{"formula": "Ni4Ca4Ge3", "sg": "Cmcm", "case": "(0 1 0)-oriented surface, non-spin-polarized", "xc": "DFT (r2SCAN)", "specific surface energy [J/m^2]": 0.88}
{"formula": "Ga2V3N", "sg": "P4132", "case": "(1 1 1)-oriented surface", "xc": "DFT (r2SCAN)", "specific surface energy [J/m^2]": 1.97}
{"formula": "Ti3Zr12AuPb16O48", "sg": "P1", "case": "(1 0 1)-oriented surface", "xc": "DFT (r2SCAN)", "remark": "may be polar", "specific surface energy [J/m^2]": 0.78}
{"formula": "In7YSe20", "sg": "Cm", "case": "(1 0 -1)-oriented surface", "xc": "r2SCAN+rVV10", "specific surface energy [J/m^2]": 0.15}
{"formula": "Ru5Nb3B2", "sg": "P4/mbm", "case": "(2 1 1)-oriented surface", "xc": "DFT (r2SCAN)", "specific surface energy [J/m^2]": 3.02}
{"formula": "Ge4SiSe6", "sg": "Cc", "case": "(10-1) surface", "xc": "r2SCAN+rVV10", "specific surface energy [J/m^2]": 0.24}
{"formula": "Rh5NbTi6", "sg": "Immm", "case": "(1 2 3)-oriented surface", "xc": "DFT (r2SCAN)", "specific surface energy [J/m^2]": 2.07}
{"formula": "L12 SnNi3", "sg": "Pm-3m", "case": "(1 1 1)-oriented surface, non-spin-polarized", "xc": "DFT (r2SCAN)", "specific surface energy [J/m^2]": 1.57}
{"formula": "palmierite-type V2Sr3O8", "case": "(10-11)-oriented surface, differently terminated", "xc": "DFT (r2SCAN)", "specific surface energy [J/m^2]": 1.15}
{"formula": "Sn7In6", "sg": "R-3m", "case": "(0001)-oriented surface", "xc": "RPBE", "specific surface energy [J/m^2]": 0.20}
{"formula": "Y2BiO2", "sg": "I4/mmm", "case": "(105) surface", "xc": "r2SCAN+rVV10", "specific surface energy [J/m^2]": 1.20}
{"formula": "Be8Sn7GeAs16", "sg": "I-4", "case": "(103) surface", "xc": "DFT (r2SCAN)", "remark": "may be polar", "specific surface energy [J/m^2]": 0.92}
{"formula": "Cr3Ta2Si", "sg": "Cmcm", "case": "(1 3 0)-oriented surface, non-spin-polarized", "xc": "DFT (r2SCAN)", "specific surface energy [J/m^2]": 3.30}
{"formula": "Ti2SrO5", "sg": "Cmcm", "case": "(0 2 1)-oriented surface", "xc": "DFT (r2SCAN)", "specific surface energy [J/m^2]": 0.79}
{"formula": "HfPbO3", "sg": "Amm2", "case": "(0 1 3)-oriented surface", "xc": "r2SCAN+rVV10", "specific surface energy [J/m^2]": 1.42}
{"formula": "C40 TaSi2", "sg": "P6222", "case": "(22-43) surface", "xc": "DFT (r2SCAN)", "specific surface energy [J/m^2]": 2.23}
{"formula": "Cu5Ni5Y2", "sg": "Pmmm", "case": "(0 1 3)-oriented surface, non-spin-polarized", "xc": "RPBE", "specific surface energy [J/m^2]": 1.44}
{"formula": "Sn2Ni2Sm", "sg": "P4/nmm", "case": "(2 0 1)-oriented surface, non-spin-polarized", "xc": "DFT (r2SCAN)", "specific surface energy [J/m^2]": 1.25}
{"formula": "PtBaAs", "sg": "P213", "case": "(2 0 1)-oriented surface", "xc": "DFT (r2SCAN)", "specific surface energy [J/m^2]": 0.63}
{"formula": "Y2CuO4", "sg": "Cmce", "case": "(310) surface", "xc": "DFT (r2SCAN)", "specific surface energy [J/m^2]": 1.29}
{"formula": "Al2MgGeN4", "sg": "I-42m", "case": "(1 0 3)-oriented surface", "xc": "DFT (r2SCAN)", "specific surface energy [J/m^2]": 2.61}
{"formula": "Pd8Cr", "sg": "I4/mmm", "case": "(1 0 0)-oriented surface", "xc": "DFT (r2SCAN)", "specific surface energy [J/m^2]": 1.84}
{"formula": "NiMgHo", "sg": "P-62m", "case": "(10-10)-oriented surface, non-spin-polarized", "xc": "DFT (r2SCAN)", "specific surface energy [J/m^2]": 1.24}
{"formula": "C2N2Se", "sg": "Cmce", "case": "(0 1 0)-oriented surface", "xc": "r2SCAN+rVV10", "specific surface energy [J/m^2]": 0.12}